Computed values

r2SCAN predicts that SrLaPTe (R3m) has a volume per atom of 32.4 Å3/atom.
r2SCAN gives CaSnO₂S (P4mm) a computed minimum direct band gap of 1.286 eV.
r2SCAN gives Sc₂Zr₂Cu (I4/mmm) (remark: doubtful) an electrical resistivity at 300 K of 118.2 μΩ·cm.
SOGGA11-X predicts that HfSnS₄ (I-4) has a computed minimum direct band gap of 4.545 eV.
TM predicts that AgNi₄Zn₅ (P4/mmm) (remark: doubtful: it includes the strain energy of another functional's geometry) has a ΔE_f of -0.23 eV/atom.
PBEsol gives Sr₅Mg (R32) (remark: doubtful: the average over energy may be far from the value at the Fermi level itself, and can even change the other way) a mean density of states in a window of roughly ±0.2 eV centred on E_F of 1.240 states/eV per atom.
r2SCAN gives Ce₃GaN (Pm-3m) (remark: doubtful) an aggregate compressional wave velocity V_P of 4.066 km s⁻¹, a transverse elastic wave velocity in the polycrystal of 2.537 km s⁻¹ and an elastic-constant Debye temperature T_D of 290.9 K.
PBEsol predicts that Ca2HgZnS4 (R3m) has a volume per atom of 25.9 Å3/atom.
r2SCAN gives AcHgO₆I (P312) (+3% biaxial strain in the (0001) plane) a lowest ω_opt(Γ) (< 0 if imaginary) of 29.18 cm⁻¹, an average electronic part of the relative permittivity of 3.951 and a n_avg (long-wavelength limit, mean over directions) of 1.988.
PBEsol gives Be₃Zn₅S₇Se (P3m1) (remark: doubtful) a κ_l,avg (300 K) of 13.57 W/mK.
optB88-vdW predicts that ordered Cd₀.₂Zn₀.₈S₀.₄Te₀.₆ (R3m) has a volume per atom of 27.3 Å3/atom.
HLE17 gives CoBi2O6 (P-31m) (+2.4% uniaxial strain along [0001]) a net magnetization of 0.33 Bohr magnetons per atom.
HSE06 predicts that Cs₂AsCl₅ (I4mm) (on the lattice of Fr2AsCl5) has a computed minimum direct band gap of 4.357 eV.
r2SCAN gives PbSiO4 (P2/c) a volume per atom of 10.5 Å3/atom.
LDA predicts that MnTe (P6₃mc) (on the lattice of CdTe) has a net magnetization of 2.49 Bohr magnetons per atom.
r2SCAN predicts that BeAu2SiTe4 (I-4) (remark: doubtful: two programs disagree under PBEsol) has a c-axis lattice thermal conductivity at room temperature of 0.371 W/mK.